Q: What does PBEsol give for the band of the Si-O stretch of OH bonded to Si (2 modes per cell) at the reacting site after the step O-HfCl3* + NH3 → O-HfCl2(NH2)* + HCl (earlier: HfCl4 binds at O-H and loses Cl as HCl) on (101)-oriented alpha-cristobalite SiO$_2$ with 4.9 Q3 Si-OH surface sites per nm² (in-plane cell area of 1.6 nm²) (remark: such values missed their lab check in r2SCAN+rVV10; another conformer than in r2SCAN+rVV10; the product may have lower forms)?
A: The ω$_{harm}$ (intensity-weighted mean) is 962 cm⁻¹.